tetragonal CdS (P4/nmm); r2SCAN+rVV10, without spin-orbit coupling, over all directions; electron effective mass m*: 0.34 m₀; vs measured: CdS (P63mc): electron mass 0.2 m_e (0 K)
monoclinic HfAs$_2$O$_7$ (P2$_1$/c); r²SCAN; electron effective mass m*: 0.58 m₀
ullmannite-type IrSbS; HSE06 with spin-orbit coupling where it matters, over all directions; electron effective mass m*: 1.41 m₀
orthorhombic ordered LiGe$_{0.5}$Si$_{0.5}$ON (Pmn2$_1$); r²SCAN; electron effective mass m*: 0.44 m₀
ScSbSe3 (R3m); HSE06 with spin-orbit coupling where it matters, over all directions; electron effective mass m*: 0.55 m₀
orthorhombic Li$_2$AgPO$_4$ (Pmn2$_1$); r2SCAN, without spin-orbit coupling, over all directions; electron effective mass m*: 0.51 m₀
hexagonal Zn$_4$In$_2$O$_7$ (P6$_3$/mmc); HSE06 with spin-orbit coupling where it matters, over all directions; electron effective mass m*: 0.28 m₀
hexagonal TmCrS$_3$ (P6$_3$22); r2SCAN, over all directions; electron effective mass m*: 1.76 m₀
Na2HgGeS4 (Pmn21); r2SCAN, without spin-orbit coupling, over all directions; electron effective mass m*: 0.28 m₀
Ge3N4 (I-43d); HSE06 with spin-orbit coupling where it matters, over all directions; electron effective mass m*: 0.25 m₀
orthorhombic Sb$_2$TeS$_2$ (Pnma), carriers: electrons; HSE06 with spin-orbit coupling where it matters, over all directions; electron effective mass m*: 0.49 m₀
zinc blende ZnSe; HSE06 with spin-orbit coupling where it matters, over all directions; electron effective mass m*: 0.14 m₀; vs measured: electron mass 0.14 m_e (zincblende, 300 K)
orthorhombic PbSn$_3$O$_8$ (Immm); r2SCAN+rVV10, without spin-orbit coupling, over all directions; electron effective mass m*: 0.19 m₀
triclinic Ag$_3$HgVO$_4$ (P1), carriers: electrons; HSE06 with spin-orbit coupling where it matters, over all directions; electron effective mass m*: 0.57 m₀
MgZn4InAlO8 (Pm); r2SCAN, without spin-orbit coupling, over all directions; electron effective mass m*: 0.32 m₀
HfZrSe2S4 (Pm), carriers: electrons; HSE06 with spin-orbit coupling where it matters, over all directions; electron effective mass m*: 0.68 m₀
triclinic ZnGaF$_5$ (P$\bar{1}$), carriers: electrons; HSE06 with spin-orbit coupling where it matters, over all directions; electron effective mass m*: 0.48 m₀
RbNaNb2Se4 (R3m); HSE06 with spin-orbit coupling where it matters, over all directions; electron effective mass m*: 0.84 m₀
Sn4Ge4SeS7 (P21); r2SCAN, over all directions; electron effective mass m*: 0.28 m₀
trigonal Ni$_2$SiO$_6$ (P$\bar{3}$1m); r2SCAN+U+rVV10, without spin-orbit coupling, over all directions; electron effective mass m*: 0.59 m₀
chalcopyrite CuAlSe2 (I-42d); HSE06 with spin-orbit coupling where it matters; electron effective mass m*: 0.17 m₀
CdPtTe2Cl2 (P-3m1); r2SCAN+rVV10, without spin-orbit coupling; electron effective mass m*: 0.62 m₀
cubic PtSiS (P2$_1$3); HSE06 with spin-orbit coupling where it matters, over all directions; electron effective mass m*: 1.40 m₀
tetragonal SrZnO$_2$ (I$\bar{4}$m2); HSE06 with spin-orbit coupling where it matters, over all directions; electron effective mass m*: 0.36 m₀